First-principles data

- SrAcAgS3 (space group Cmcm): r2SCAN+rVV10 mean Bader basin volume V_Bader of Ag 20.1 Å^3, mean Bader basin volume V_Bader of Sr 19.8 Å^3, mean Bader basin volume V_Bader of Ac 23.8 Å^3, mean Bader basin volume V_Bader of S 30.5 Å^3
- Mg4Sc3S8 (space group C2/m): r²SCAN 3d-projected local density of states at the Fermi level per eV per scandium atom 0.81, 3p-projected local density of states at the Fermi level per eV per sulfur atom 0.020
- V2NiRh (space group I4/mmm): r²SCAN ρλ product along the least favorable axis 6.87 ×10⁻¹⁶ Ω m²
- Ba2Sc2O5 (space group Pbam): r²SCAN first-order pressure coefficient of the electronic gap 19.0 meV/GPa, calculated band-gap deformation potential dE_g/d ln V -2.06 eV, calculated dE_g^dir/d ln V -2.04 eV, bulk modulus under hydrostatic loading 108 GPa
- Zr2NbB6 (space group P6/mmm): r²SCAN unsigned quadrupole coupling constant (QCC) of Nb 14.8 MHz, max. NQR freq. (Nb) 2.46 MHz
- LaPt4In (space group Cmmm): r²SCAN unsigned quadrupole coupling constant (QCC) of In 253 MHz, max. NQR freq. (In) 40.3 MHz
- MgCr4S8 (space group R3m): HSE06 calculated E_g 0.0 eV
- YRu4B4 (space group P42/n): r²SCAN minimum B–B interatomic distance 1.77 Å, nearest-neighbour Ru–B distance 2.11 Å, nearest-neighbour Y–B distance 2.94 Å
- CaPtH3 (space group C2/c): r²SCAN cohesive energy with SOC 3.49 eV/atom
- Ca4CuAg (space group C2/c): r²SCAN interband imaginary permittivity ε″ at 0.5 eV 87, interband imaginary permittivity ε″ at 0.75 eV 47, interband imaginary permittivity ε″ at 1 eV 27, interband imaginary permittivity ε″ at 1.25 eV 17, interband imaginary permittivity ε″ at 1.5 eV 12, interband imaginary permittivity ε″ at 2 eV 5.8
- Pt2GaCrO8 (space group Cmmm): r²SCAN mean Bader effective charge Q_B of Pt 1.82 e, mean Bader effective charge Q_B of Ga 2.05 e, mean Bader effective charge Q_B of Cr 2.09 e, mean Bader effective charge Q_B of O -0.97 e
- C16H20Cl2N4O4 (space group C2): r2SCAN+rVV10 shifted to the HSE06 gap refractive index at 589 nm for light polarized along a 1.57, index of refraction for b-polarized light (589 nm) 1.83, refractive index at 589 nm normal to the ab plane 1.98
- Au2SnP2 (space group Cmcm): r²SCAN mean Bader basin volume V_Bader of Au 23.5 Å^3, mean Bader basin volume V_Bader of Sn 24.5 Å^3, mean Bader basin volume V_Bader of P 15.9 Å^3
- Pd8Al2Se (space group P4/mmm): r²SCAN density of states at the Fermi level 0.27 per eV per atom
- La2Al7 (space group P-3m1): r²SCAN spectral extent of optical hyperbolicity 0.00 eV, average interband dielectric loss factor ε″ over the 800–2500 nm band 52
- RbLu(SO4)2 (space group P2/c): r2SCAN shifted to the HSE06 gap zero-frequency electronic refractive index 1.63, high-frequency dielectric constant ε_∞ 2.66, index of refraction at 589 nm 1.64, zero-frequency electronic birefringence Δn(0) 0.042, optical anisotropy Δn (589 nm) 0.044, Abbe number V_d 78